{"compound": "FeCr2Te4 (iron chromium telluride)", "space_group": "C2/m, no. 12", "system": "(001) facet, Cr-terminated, with Te beneath", "method": "r2SCAN", "work function [eV]": 3.87}
{"compound": "NiIrO4 (nickel iridium oxide)", "space_group": "Cmmm, no. 65", "system": "(100) facet, O-terminated, with NiIrO2 beneath", "method": "r2SCAN", "work function [eV]": 6.82}
{"compound": "Sr3CuFe2O8", "space_group": "Pmmm", "system": "(001) surface, ending in half a plane of CuO over O", "method": "r2SCAN", "work function [eV]": 5.13}
{"compound": "Tm2MgGe2", "space_group": "P4/mbm", "system": "(100) surface, ending in Ge over Tm", "method": "r2SCAN", "work function [eV]": 3.99}
{"compound": "Rh3Ga5 intermetallic", "space_group": "P-1, no. 2", "system": "(01-1) facet, terminated by a half-occupied layer of Ga, with 2 Ga and Rh beneath", "method": "r2SCAN", "work function [eV]": 4.53}
{"compound": "eta-Al2NiTi3O", "system": "(110) facet, terminated by a half-occupied layer of Al, with 2 Ti beneath", "method": "r2SCAN", "work function [eV]": 3.65}
{"compound": "eta-Ni2Ti4O", "system": "(111) facet, terminated by 3 Ti, with TiO3 beneath", "method": "r2SCAN", "work function [eV]": 3.42}
{"compound": "Ba4Bi3 intermetallic", "space_group": "I-43d, no. 220", "system": "(211) facet, Ba-terminated, with Bi beneath", "method": "r2SCAN+rVV10", "work function [eV]": 2.87}
{"compound": "Y4Rh9Ge5 (yttrium rhodium germanide)", "space_group": "R-3m, no. 166", "system": "(0001) facet, Y-terminated, with 3 Rh beneath", "method": "r2SCAN", "work function [eV]": 2.52}
{"compound": "La2Zn17 intermetallic", "space_group": "R-3m, no. 166", "system": "(11-20) facet, terminated by a half-occupied layer of Zn, with La2Zn5 beneath", "method": "r2SCAN", "work function [eV]": 3.63}
{"compound": "GdZnTl", "space_group": "P63/mmc", "system": "(10-11) surface, ending in Gd over Zn", "method": "r2SCAN", "work function [eV]": 2.98}
{"compound": "LaZnIn5 intermetallic", "space_group": "P4/mmm, no. 123", "system": "(001) facet, LaIn-terminated, with 2 In beneath", "method": "r2SCAN", "work function [eV]": 2.66}
{"compound": "CaCu5-type Pt5Sr", "system": "(10-11) facet, Pt-terminated, with Pt and SrPt2 beneath", "method": "r2SCAN", "work function [eV]": 4.77}
{"compound": "Cr3Sr2As2O2", "space_group": "I4/mmm, no. 139", "system": "(114) facet, terminated by a half-occupied layer of Cr, with SrAs beneath", "method": "r2SCAN", "work function [eV]": 3.55}
{"compound": "FeTa3S6 (iron tantalum sulfide)", "space_group": "P6322, no. 182", "system": "(0001) facet, terminated by a half-occupied layer of Fe, with 3 S beneath", "method": "r2SCAN", "work function [eV]": 4.20}
{"compound": "Pd3Pt2Ag intermetallic", "space_group": "P4/mmm, no. 123", "system": "(100) facet, terminated by Pt (out of Pt2Ag), with 2 Pd (out of 3 Pd) and Pt2Ag beneath", "method": "r2SCAN", "work function [eV]": 5.14}